DFT results

Compound; Symmetry; Case; Method; Surface energy per unit area [J/m^2]
tetragonal ScGeSe; P4/nmm; (102) face, Sc termination above Ge; r2SCAN; 0.54
monoclinic SnSi2O6; C2/c; (110) face, O termination above SnO; r2SCAN; 1.09
orthorhombic CrOF; Pmmn; (001) face, F termination above Cr; r²SCAN+U+rVV10; 0.23
orthorhombic InOF; Fddd; (011) face, a half layer of F termination above O; r2SCAN; 0.85
rhombohedral CaIn2As2; R-3m; (10-11) face, In termination above As; r²SCAN+rVV10; 0.96
orthorhombic Hf5B6; Cmmm; (021) face, a half layer of Hf termination above Hf, Hf and B; r2SCAN; 3.53
Ho2ZnS4; Pnma; (110) surface, ending in 2 S over ZnS2; r2SCAN; 0.80
D019 Fe3Ge; -; (0001) face, Fe3Ge termination above Fe3Ge; r2SCAN; 1.64
orthorhombic SnO; Pca21; (010) face, Sn termination above O; r²SCAN+rVV10; 0.20
monoclinic Rb3NaTiO4; P21/c; (001) face, Rb termination above O, Rb and RbNa; r2SCAN; 0.34
ThSe2; Pnma; (001) surface, ending in Se over Th; r²SCAN+rVV10; 0.77
LaNiSi2; Cmcm; (001) surface, ending in LaNiSi2 over LaNiSi2; r2SCAN; 1.35
cubic CrIr3; Pm-3m; (111) face, CrIr3 termination above CrIr3; r2SCAN; 2.65
tetragonal FeSnRuO6; P42nm; (100) face, 3 O termination above FeSnRu; r2SCAN; 1.30
orthorhombic CaYCuS3; Cmcm; (010) face, Ca termination above 2 S; r2SCAN; 0.67
6H-ZnS; P63mc; (10-10) surface, ending in half a plane of ZnS over ZnS; r2SCAN; 0.82
hexagonal Zr5Al4; P63/mcm; (10-10) face, Al termination above Zr; r2SCAN; 1.72
tetragonal Ti8PdZn3; P4/mmm; (106) face, Ti8PdZn3 termination above Ti8PdZn3; r2SCAN; 2.00
Mn5Ir; Cmmm; (010) surface, ending in 2 Mn over MnIr; r2SCAN; 1.70
orthorhombic Hf2N; Pnnm; (010) face, Hf termination above N; r2SCAN; 2.69
orthorhombic La2Ir3Ge5; Ibam; (010) face, Ge termination above Ir; r2SCAN; 1.07
orthorhombic CuScSnSeS2; Cmcm; (100) face, CuScSnSeS2 termination above CuScSnSeS2; r2SCAN; 0.57
PrAl3(BO3)4; C2/c; (11-1) surface, ending in 2 O over O, Al, O and B3O2; r2SCAN; 0.95
tetragonal SrMgAsF; P4/nmm; (101) face, As termination above MgF; r2SCAN; 0.79